Formula	Method	Remark	Defect segregation energy with respect to bulk RuAl (negative = bound) [eV]
diffusion of the interstitial F along the Σ9 (221)[1-10] symmetric tilt grain boundary in CsCl-type RuAl	r²SCAN	not checked against measurements	-2.66